With DFT-r2SCAN, we obtain for monoclinic Ag3Sc2GeSe6 in C2/m a Ge–Se nearest-neighbor distance of 2.70 Å, a Sc–Se nearest-neighbor distance of 2.72 Å and an Ag–Se nearest-neighbor distance of 2.80 Å.

Calculations on rhombohedral Ba2SrMg9 in R-3m with DFT-r2SCAN yield a nearest-neighbour spacing d(Mg–Mg) of 3.10 Å, a Sr–Mg nearest-neighbor distance of 3.72 Å and a Ba–Mg nearest-neighbor distance of 3.78 Å.

Calculations on tetragonal LaMgPd2Al in P4/nmm with DFT-r2SCAN yield a Pd–Al nearest-neighbor distance of 2.51 Å, a Mg–Pd nearest-neighbor distance of 2.75 Å and a La–Pd nearest-neighbor distance of 3.31 Å.

Calculations on triclinic C20H14BrClN2O2 in P-1 with r2SCAN+rVV10 yield a C–Cl nearest-neighbor distance of 1.74 Å and a C–Br nearest-neighbor distance of 1.90 Å.

Calculations on trigonal RbErMgCl6 in P-31c with r2SCAN+rVV10 yield a Mg–Cl nearest-neighbor distance of 2.51 Å, an Er–Cl nearest-neighbor distance of 2.61 Å and a Rb–Cl nearest-neighbor distance of 3.24 Å.

Calculations on SrCaHfSnO6 in F-43m with DFT-r2SCAN yield a Sn–O nearest-neighbor distance of 2.02 Å, a Hf–O nearest-neighbor distance of 2.04 Å, a Ca–O nearest-neighbor distance of 2.88 Å and a Sr–O nearest-neighbor distance of 2.88 Å.

With DFT-r2SCAN, we obtain for monoclinic NaCr3V2Se8 in C2/m a V–Se nearest-neighbor distance of 2.42 Å, a Cr–Se nearest-neighbor distance of 2.48 Å and a Na–Se nearest-neighbor distance of 3.24 Å.

With DFT-r2SCAN, we obtain for Ca3CuAl3Si2 in P-62m an Al–Si nearest-neighbor distance of 2.69 Å, a Cu–Al nearest-neighbor distance of 2.72 Å and a Ca–Cu nearest-neighbor distance of 2.90 Å.

Calculations on tetragonal TiRh5As in P4/mmm with DFT-r2SCAN yield a Rh–As nearest-neighbor distance of 2.46 Å, a nearest-neighbour spacing d(Rh–Rh) of 2.70 Å and a Ti–Rh nearest-neighbor distance of 2.70 Å.

Calculations on monoclinic CsLa(NH2)4 in Cc with DFT-r2SCAN yield a N–H nearest-neighbor distance of 1.02 Å, a La–N nearest-neighbor distance of 2.49 Å and a Cs–N nearest-neighbor distance of 3.29 Å.

Calculations on orthorhombic TaNiRhIr in Pmmm with DFT-r2SCAN yield a Ni–Rh nearest-neighbor distance of 2.68 Å and a Ta–Ir nearest-neighbor distance of 2.68 Å.

With DFT-r2SCAN, we obtain for Pu2C2Cl in C2/c a nearest-neighbour spacing d(C–C) of 1.37 Å, a Pu–C nearest-neighbor distance of 2.28 Å and a Pu–Cl nearest-neighbor distance of 3.04 Å.